Crystal  Space group  Case  Theory  Remark  Result
Li2Cu7Zn3  Fmmm  -  r2SCAN  -  B0 112 GPa
AuZr2Hf2C3  P6_3/mmc  -  r2SCAN  -  width of the photon-energy interval showing hyperbolic behaviour 0.00 eV; metric chroma (C*) 10; lightness L* 73; CIELAB red–green component 8; yellowness (b*) 5; smallest eigenvalue of the plasma frequency tensor 2.75 eV
TlSn2Se3  P-3m1  (0001) surface  r²SCAN+rVV10  -  surface energy 0.36 J/m2
Cs2SnGe3O9  P63/m  (0001) surface  r2SCAN  perhaps lowered by a distortion  surface energy 0.98 J/m2
In2CdSiAs4  I-42m  -  ensemble Monte Carlo (on r²SCAN's valleys corrected by HSE06)  -  electron ⟨v⟩ over the first 50 nm travelled at F = 100 kV/cm 5.97 10⁷ cm/s; electron drift velocity vd at E = 100 kV/cm 0.61 10⁷ cm/s
CrPS3  C2/m  -  HSE06  -  calculated smallest direct gap 0.77 eV
pyrochlore Sn2Dy2O7  -  -  HSE06  4f levels left out  calculated smallest direct gap 4.60 eV; calculated fundamental gap including spin–orbit effects 4.58 eV
SmBi3S6  P21/m  -  HSE06  4f levels left out  calculated band gap Eg 1.87 eV
GaScO3  C2/m  -  PBE0  -  net magnetization 0.00 μ_B/atom
WBi2O6  C2/m  (20-1) facet  r2SCAN  -  surface energy 0.51 J/m2
Co4YSm  F-43m  -  PBEsol  -  mean current spin polarization ⟨P⟩ (e-ph scattering only) 56 %; largest phonon-limited transport spin polarisation along any direction 56 %; magnitude of the mean spin polarization P of the phonon-limited conductivity 56 %; phonon-limited resistivity along the most conductive direction at 300 K 49.69 μΩ-cm
Ga2SrO4  Pnma  -  r2SCAN  -  first-step gravimetric water uptake from ice, relative to the starting solid 18.6 %
TiPr2O5  Pnma  -  r2SCAN  -  ΔEf -3.59 eV atom⁻¹
ZrSr2O4  P4_2/ncm  -  r2SCAN  -  shear modulus G 59 GPa; tensile modulus 153 GPa
pyrochlore Ti2Sm2O7  -  -  Boltzmann equation in r²SCAN  -  mean phonon Γ/ω (r2SCAN, 300 K) 25.1 %
Hf9Mo4B  P63/mmc  -  G0W0 from r²SCAN  -  band narrowing at EF from r2SCAN to G0W0 1 %; r2SCAN+G0W0 occupied QP bandwidth 6.01 eV; Fermi-level renormalisation factor Z from single-shot GW on r²SCAN 0.716